First-principles data

With r2SCAN+rVV10, we obtain for Cs<sub>2</sub>LiScBr<sub>6</sub> (space group R-3m) a distance to the next valence band of 0.01 eV.
Calculations on CsAs<sub>3</sub>O<sub>8</sub> (space group C2/c) with r²SCAN yield an electrons per atom (filled shells, Cs 5p) of 6.0, a band centre from the valence band top (filled shells, Cs 5p) of -5.70 eV, an electrons per atom (filled shells, As 4s) of 0.6, a band centre from the valence band top (filled shells, As 4s) of -9.56 eV, an electrons per atom (filled shells, As 4p) of 1.2 and a band centre from the valence band top (filled shells, As 4p) of -5.42 eV.
With r2SCAN shifted to the HSE06 gap, we obtain for BaLu<sub>2</sub>S<sub>4</sub> (space group Pnma) a refractive index at 589 nm (along a) of 2.43, a refractive index at 589 nm (along b) of 2.49 and a refractive index at 589 nm (along c) of 2.47.
With r²SCAN, we obtain for tetragonal Mn2NiGa (space group I-4m2) a colour CIELAB (L*) of 76, a colour CIELAB (a*) of 3, a colour CIELAB (b*) of -2 and a colour CIELAB (C*) of 3.
Calculations on BiHg<sub>4</sub>Se<sub>2</sub>Cl<sub>5</sub> (space group P2<sub>1</sub>/c) with r2SCAN+rVV10 yield a mean Bader basin volume (Bi) of 20.5 Å³, a mean Bader basin volume (Hg) of 27.0 Å³, a mean Bader basin volume (Se) of 29.0 Å³ and a mean Bader basin volume (Cl) of 31.5 Å³.
Calculations on tetragonal ILuO$_4$Sb$_2$ (space group P4/mmm) with r²SCAN yield a mean Bader basin volume (Lu) of 11.5 Å³, a mean Bader basin volume (Sb) of 18.2 Å³, a mean Bader basin volume (O) of 12.9 Å³ and a mean Bader basin volume (I) of 37.0 Å³.
Calculations on AgP<sub>2</sub>O<sub>6</sub> (space group Cmcm) with r²SCAN yield a largest spin moment within a sphere of 0.48 μB.
With r²SCAN, we obtain for Fe<sub>2</sub>Si (space group P-3m1) a log moment slope with log volume of 1.24 and a hydrostatic bulk modulus of 241 GPa.